DFT results

We ran HSE03+SOC on a 2D sheet of TiSnSe2Te2 [No. 10] (layer count 2) (remark: doubtful) and found that its work function is 5.40 eV.
We ran HISS on a Rh4PtAl5(110) slab [No. 123] (6.2-Å-thick slab) and found that its work function is 4.83 eV.
When the (10-10) surface of BaTaSe3 [P63/mmc] (6.1 Å film) is calculated with PBEsol, the work function is 3.18 eV.
When a Nb3Al2C(001) slab [No. 213] (8.8-Å-thick slab) is calculated with MVS, the work function is 3.96 eV.
When a Sc3P2(010) slab [No. 62] (5.6-Å-thick slab) is calculated with r²SCAN+D3(BJ)-ATM, the work function is 3.48 eV.
We ran HSE12 on a (110) film of HfPtPb (about 11 Å thick, with Ge for the outermost Pb) and found that its work function is 3.99 eV.
When the (110) surface of V4W3Cr [P4/mmm] (10.7 Å film) is calculated with r2SCAN, the work function is 4.85 eV.
We ran PBEsol on a thin film exposing the (0001) face of AsTe2 (about 11 Å thick, with sulfur in place of the outermost tellurium) (remark: doubtful) and found that its work function is 5.48 eV.
When the (10-10) surface of Ti3Cu4Si2 [P-62m] (5.2 Å film) is calculated with HSE06, the work function is 3.64 eV.
We ran LDA on a BaCaZn(110) slab [No. 107] (13.6-Å-thick slab) and found that its work function is 1.62 eV.
We ran r²SCAN+D3(BJ) on a Sb_Te center (next to 3 Ga) in a sheet of In2Ga4Te3S3 (1/9 substitution) (remark: doubtful) and found that its work function is 5.63 eV.
When a Ba3FeSb2O6(10-10) slab [No. 164] (5.0-Å-thick slab) is calculated with vdW-DF (remark: not the ground state), the work function is 3.14 eV.
When a Ti4AgAl5(110) slab [No. 123] (6.0-Å-thick slab) is calculated with vdW-DF3-opt1, the work function is 4.26 eV.
When the (100) surface of Ta4MoVC6 [C2/m] (9.3 Å film) is calculated with HSE06, the work function is 4.00 eV.
We ran v2-sregTM on a VRh5(010) slab [No. 65] (5.6-Å-thick slab) and found that its work function is 4.81 eV.
When the (11-20) surface of Sc2NS [P63/mmc] (5.0 Å film) is calculated with r²SCAN+D3(BJ), the work function is 2.62 eV.